AlMe3 adsorbed on bare Si0.5Ge0.5(100), with buckled dimers (p(2×2)), coverage 0.82 per nm², reacted: split into AlC2H6 (on Ge and Si) and CH3 (on Si), 1 Al-C bond opened by ωB97M-V//r2SCAN+rVV10 (remark: the same calculation in r2SCAN+rVV10 missed its lab check; one random arrangement of the alloy; counts from the monomer, though the vapour can be largely dimers) => reactive adsorption energy E_ads vs. gas-phase adsorbate (more negative = stronger binding) -2.47 eV
hexagonal zinc oxide [#186], threading mixed (a+c) dislocation, Burgers vector 1/3⟨11-23⟩, line along [0001], glide plane (1-100), core structure: 5/7 ring, dipole array with cores 18 Å apart by dielectric-dependent r2SCAN hybrid on r2SCAN geometries (remark: the same calculation in HSE06 missed its lab check) => energy of the highest occupied state above the bulk valence band maximum, for a bulk band gap of 3.36 eV 0.18 eV, E_LUMO − E_VBM(bulk) (bulk E_g = 3.36 eV) 3.22 eV
C2H4* → 2 CH2* on Cu(111) by harmonic transition-state theory on RPBE//rev-vdW-DF2 (remark: the saddle has no imaginary mode on a rigid slab; the reactant is unbound in this method, so this means little) => log10 of the rate constant of the forward reaction in s⁻¹ at 200 °C -7.2, log10 of the rate constant of the forward reaction in s⁻¹ at 300 °C -3.8, log10 of the rate constant of the forward reaction in s⁻¹ at 400 °C -1.3
bare TiN(100) surface, surface Ti atom (bonded to 5 N, and to N of the adsorbate; 0.2 Å above the adsorbate-free surface's top heavy atom) beside the adsorbed product of the step Hf(NEtMe)4 → Hf(NEtMe)3* + NEtMe*, θ = 0.86 nm⁻² by RPBE ΔSCF on r2SCAN+rVV10 geometries (remark: its lab check passed, but had no case like this; the product may have lower forms) => Ti 2p3/2 chemical shift referenced to the substrate's own Ti 2p3/2 line 0.44 eV
Si(100)-(2×1) with the dangling bond of each dimer atom saturated by H, band of the C-H stretch of CH2 bonded to C and N (the lower in wavenumber of 2 such; 2 modes per cell) at the reacting site after the step Si-H* + Hf(NEtMe)4 → Si-Hf(NEtMe)3* + HNEtMe, A_cell = 1.2 nm² by r2SCAN+rVV10 (remark: the product may have lower forms) => average length of the bonds undergoing the stretching vibration 1.102 Å, Cartesian interatomic force constant along the bond 27.1 eV/Å²
freestanding (101)-oriented tetragonal Hf0.5Zr0.5O2 (P42/nmc) thin film with a thickness of 8 cation layers, indexed with a = 3.6 Å, b = 3.6 Å, c = 5.2 Å, alternating Hf/Zr layers, coverage of 4 H2O per 45 Å² surface cell on each side by r2SCAN+rVV10 (remark: not checked against measurements) => effective coordination number (ECN) in cation layer 1 from the surface, top and bottom averaged 6.1, effective coordination number (ECN) in cation layer 2 from the surface, top and bottom averaged 6.6, effective coordination number (ECN) in cation layer 3 from the surface, top and bottom averaged 6.65, effective coordination number (ECN) in cation layer 4 from the surface, top and bottom averaged 6.7
gas-phase reaction AlCl2Br → AlClBr + Cl by a collision-limit estimate on ωB97M(2)//PBE0-D3(BJ) (remark: not checked against measurements) => log10 of an upper bound on the high-pressure rate constant in s⁻¹ at 200 °C -35.5, log10 of an upper bound on the high-pressure rate constant in s⁻¹ at 300 °C -26.3, log10 of an upper bound on the high-pressure rate constant in s⁻¹ at 400 °C -19.9
gaseous PtCl(CO), name: carbonylchloroplatinum by ωB97M-V//ωB97X-D3(BJ) (remark: not checked against measurements; unsure, as CCSD(T) disagrees) => vertical electron affinity EA_v 3.16 eV, AEA 3.32 eV, VDE (anion) 3.50 eV
gas-phase reaction Si(CH3)3(NHSi(CH3)3) + HOSiH2OSiH2OH → Si(CH3)3(OSiH2OSiH2OH) + Si(CH3)3(NH2), second reactant: a molecular model of a pair of neighbouring silanols; surface modeled: silica by transition-state theory with Eckart tunneling on PBE0-D3(BJ)//ωB97X-D3(BJ) (remark: not checked against measurements; a proton relay through the neighboring OH wasn't searched, and can be far lower) => log10 of the high-pressure-limit rate constant (cm³ molecule⁻¹ s⁻¹) at 100 °C -24.9, log10 of the high-pressure-limit rate constant (cm³ molecule⁻¹ s⁻¹) at 200 °C -23.5, log10 of the high-pressure-limit rate constant (cm³ molecule⁻¹ s⁻¹) at 300 °C -22.6, log10 of the high-pressure-limit rate constant (cm³ molecule⁻¹ s⁻¹) at 400 °C -21.9
β-silicon nitride, C-for-Si substitution, charge +1, spin 1/2, about Cs symmetry, nucleus: Si with 4 N at 1.72 to 1.73 Å, 1.72 Å from the atom with the most spin by PBEsol on HSE06 geometries (remark: the isotropic part lacks core polarization) => isotropic hyperfine constant a(²⁹Si) 23.4 MHz, ²⁹Si dipolar hyperfine coupling T (A∥ = a_iso + 2T) 0.76 MHz
InP [F-43m], under a constant hydrostatic pressure of 4 GPa, in tension along [111], other stresses relaxed, stress and strain counted from the hydrostatic state by r2SCAN meta-GGA => volume change at 1% tensile strain 0.5 %, volume change at 2.5% tensile strain 1.2 %, volume change at 5% tensile strain 2.4 %, volume change at 7.5% tensile strain 3.7 %, volume change at 10% tensile strain 5.2 %, volume change at 12.5% tensile strain 6.7 %
nitrided SiO2/Si(001), N atom (bonded to 2 Si at 1.62 to 1.63 Å with an angle of 130°; 0.0 Å from the defect's centre; 1.8 Å into the amorphous SiO2 from the interface) at an N dangling bond (backed by two Si) (charge -1; 1.8 Å into the amorphous SiO2 from the interface) in a stack by PBEsol ΔSCF on HSE06 geometries (remark: atoms' shifts narrowly missed their lab check; one small model of the interface) => B.E. of the N 1s photoelectron line w.r.t. E_v of Si, after calibration to one measured line 395.06 eV
amorphous oxide with a metal composition of In:Ga:Zn = 1:1:2, O atom (bonded to 1 Ga and 3 Zn; 2.84 Å from the defect) at an O vacancy holding one H (charge -1; as H on metal; the missing O was bonded to 1 In and 2 Zn; nearest metals Zn at 1.6 Å, Zn at 1.9 Å, In at 2.0 Å, Zn at 3.0 Å and Zn at 3.1 Å) by r2SCAN meta-GGA (remark: not checked against measurements; a learned potential made the glass; it may ionize in a larger cell; metals trap two of the electrons, and in HSE06 such forms are almost never as stable as charge +1; without the cell's charged background, about 0.2 eV higher per unit of positive charge; with the core hole its sign may differ) => initial-state O 1s core-level binding energy shift relative to the O average in the defect-free film 0.14 eV, ΔE_B(O 1s, initial state) with respect to the same site in the defect-free cell -0.03 eV
dissociation of [Pb(NH3)(H2O)5]²⁺ into [Pb(NH3)(OH)(H2O)2]⁺, H⁺ and 2 H2O in water by DLPNO-CCSD(T)/CBS//B3LYP-D4 plus ωB97M-V/SMD solvation with no outer waters and a literature proton hydration energy (remark: the same calculation in ωB97M-V/SMD missed its lab check; the method's mean absolute error on like measurements is 4.4 log units) => acid ionization constant (pK_a) at 25 °C 4.0
Si substituting for Co at the coincidence interface of B20 CoSi(001) with N-terminated TiN(111), 1 antisite/1.15 nm², 6:15 surface-cell match, twist angle 0°, strain in TiN of 1.5% and -2.4% by RPBE (remark: the same calculation in r2SCAN missed its lab check; an idealized interface, with no sites tried inside the TiN; the host has moments that may be an artifact; the interface was relaxed in a higher electronic state) => ΔW_sep per antisite (Rice–Wang), antisite on the TiN fracture surface, negative if embrittling -0.66 eV
bare Ru(0001) slab, reaction Ru(chd)(CO)3 → C9H7O3Ru* + H* (by C-H scission; Ru(chd)(CO)3 = tricarbonyl(1,3-cyclohexadiene)ruthenium) at a full inhibitor layer of pyridine (bound by pyridine → pyridine*; 2.5 per nm²), slab cell with a surface area of 1.57 nm² by rev-vdW-DF2//r2SCAN+rVV10 (remark: not checked against measurements; no path to this product was searched; the inhibitors move aside, over an unknown barrier) => energy change of reaction from isolated reactants to adsorbed products -1.69 eV
gaseous MoH2F3, name: trifluorodihydridomolybdenum by binary-encounter-Bethe (BEB) theory on Hartree-Fock orbitals with an ωB97M-V threshold (remark: not checked against measurements; Hartree-Fock's electronic state may differ from DFT's) => total ionization cross section at an incident electron energy of 10 eV 0.0118 Å², total ionization cross section at an incident electron energy of 12 eV 0.127 Å², total ionization cross section at an incident electron energy of 15 eV 0.393 Å², total ionization cross section at an incident electron energy of 20 eV 1.30 Å², total ionization cross section at an incident electron energy of 30 eV 3.70 Å², total ionization cross section at an incident electron energy of 50 eV 6.08 Å²
wurtzite gallium nitride [#186], Cr-for-Ga substitution, lowest-energy configuration for each charge state by DD-r2SCAN (remark: not checked against measurements) => (0/1-) charge transition level above the VBM 3.32 eV, ∂(ε(0/-1) − E_VBM)/∂P 19 meV/GPa, pressure derivative of the (0/-1) level depth below the conduction-band minimum 19 meV/GPa
gaseous SI2, name: sulfur diiodide by ωB97M-V//ωB97X-D3(BJ) => I(5p) character of the attached electron's orbital at the anion's equilibrium geometry 53 %, S(3p) character of the attached electron's orbital at the anion's equilibrium geometry 43 %, r.m.s. radius of the attached electron's orbital in the geometry-optimised anion 2.3 Å
InGaZnO4 [P2/m], Os on Ga's site, Ga and Zn ordered in rows, charge +3, spin 1, about Cs symmetry by PBEsol on HSE06 geometries => total spin population on the Ga atoms 0.01 electrons, total spin population on the In atoms 0.02 electrons, total spin population on the O atoms 0.87 electrons, total spin population on the Os atoms 1.08 electrons, total spin population on the Zn atoms 0.02 electrons
monoclinic P21/c Hf0.5Zr0.5O2 (001) film sandwiched between short-circuited Ru(0001) electrodes, 8 cation planes thick, ordered alloy, clamped to the polar phase's lattice, twofold axis a along the polar phase's long axis, hcp Ru strained to fit the film, abrupt single-domain model by RPBE on r2SCAN+rVV10 geometries (remark: not checked against measurements; the electrode is strained by up to 5.9%) => energy relative to the same capacitor with the film in the polar phase -77 meV per formula unit, part of the energy relative to the polar capacitor that comes from the two interfaces and the field -0.03 J/m²
TaAs [I41md], free-standing 0.59 nm thick (001) film, 4 atomic layers, unlike faces with the top one Ta-terminated, 300 K, current along the more conductive in-plane <100> axis by PBEsol on rescaled r2SCAN geometries (remark: not checked against measurements) => ballistic conductance per unit width for a Fermi level shift of -0.2 eV 6.49 G₀/nm, ballistic conductance per unit width for a Fermi level shift of -0.1 eV 5.77 G₀/nm, ballistic conductance per unit width for a Fermi level shift of +0.1 eV 4.90 G₀/nm, ballistic conductance per unit width for a Fermi level shift of +0.2 eV 5.98 G₀/nm
cubic AlNbNi2 [#225], r²SCAN geometry by r2SCAN meta-GGA (remark: the lattice has imaginary phonons at 295 K in one or more functionals) => mean Fermi velocity v_F 3.88 ×10⁵ m/s
C [Fd-3m], interstitial Al, charge +2, 1 unpaired electron, no free-carrier scattering, 1e20 defects/cm³ by r2SCAN + T-matrix and Boltzmann transport (remark: this method missed its lab check on dopants that give free carriers; leaves out scattering by the defect's spin or reorientation) => lattice thermal conductivity at room temperature with defect scattering from force-constant changes only (defect mass neglected) 666 W/mK
bare (111) face of Pt, one impact of a neutral 4 eV Xe atom, θ_i = 45° from the normal, impact parameters b_1 = 1.71 Å and b_2 = 0.47 Å (both top-layer Pt), T_s = 0 K, at F_max on the projectile by r2SCAN meta-GGA (remark: not checked against measurements; one trajectory, not a mean) => PE vs. resting slab + distant projectile 1.44 eV
interstitial H in amorphous Ga-Zn oxide (Ga:Zn = 1:1), 162-atom sample no. 5 by HISS + transition-state theory with r2SCAN prefactors (remark: a learned potential made the glass; the activation energy is too high, to judge by measurements) => lg(D / cm² s⁻¹) at 100 °C for q = +1 -16.4, lg(D / cm² s⁻¹) at 200 °C for q = +1 -13.4, lg(D / cm² s⁻¹) at 300 °C for q = +1 -11.4, lg(D / cm² s⁻¹) at 400 °C for q = +1 -10.0
O interstitial in an amorphous In-Ga mixed oxide (In:Ga = 3:1 by moles of metal), site that at defect charge 0 hosts a peroxo group, with two O–In bonds of 2.12 and 2.24 Å from one O and two of 2.20 and 2.28 Å from the other by HSE06 hybrid DFT (remark: a learned potential made the glass; not checked against measurements, and a related check on crystals missed; the RPA puts such levels lower in energy; one site in one model) => (0/2-) charge transition level below the CBM 0.48 eV
bare Mo(110) versus amorphous SiO2 with 4.1 OH per nm², initial uptake of HfCl4 after the inhibitor ethanol (100 Pa; a layer with a one-molecule gap in each cell wherever it stays), precursor at 10 Pa by transition-state theory on r2SCAN+rVV10 (no better than guessing on published processes) (remark: this method missed its lab check on sticking probabilities; first steps on ideal surfaces, not a film's selectivity; one patch of a glass that a learned potential made; the limits are for a further step that takes 1 s or no time; the slab has a lower form; this approach missed its lab check on selectivity; uptake on Mo(110) is rough) => lower limit of log_10[R_uptake(Mo(110))/R_uptake(SiO2)] at 250 °C -8.8, lower limit of log_10[R_uptake(Mo(110))/R_uptake(SiO2)] at 350 °C -10.1, upper estimate of log10 of the uptake rate on Mo(110) relative to SiO2 at 250 °C -5.9, upper estimate of log10 of the uptake rate on Mo(110) relative to SiO2 at 350 °C -5.5
amorphous oxide with a metal composition of In:Ga:Zn = 1:3:2, O atom (bonded to 2 Ga and 1 Zn at 1.82 to 1.97 Å) (the lower in coupling of 2 such), non-defective cell, melt-quench realization 5 by r2SCAN with semicore states (remark: such values missed their lab check; a learned potential made the glass) => electric quadrupole coupling constant C_Q of the O-17 nucleus 4.14 MHz
bare W(110) slab, MoCl5 adsorbed on a full inhibitor layer of 1-hexene (bound by BuCHCH2 → C6H11* + ½ H2; 3.4 per nm²), lateral cell area 1.48 nm², under 10 Pa of gas by transition-state theory on r2SCAN+rVV10 (remark: not checked against measurements; it binds more strongly between the inhibitors; the adsorbed precursor is ionized, so this holds only at about one per cell; with estimated vibrations) => log10 θ_mol,eq (fractional, non-reactive) at 400 °C 0.0
pre-reaction complex for the gas-phase abstraction reaction TiBr4 + CH3 → TiBr3 + CH3Br, S = 1/2 by r2SCAN-D4//ωB97X-D3(BJ) (remark: not checked against measurements) => ΔH(298 K) relative to separated reactants -0.7 kJ/mol
gaseous Sc(OMe), name: methoxoscandium by ωB97M-V without VV10//ωB97X-D3(BJ) => μ 0.43 D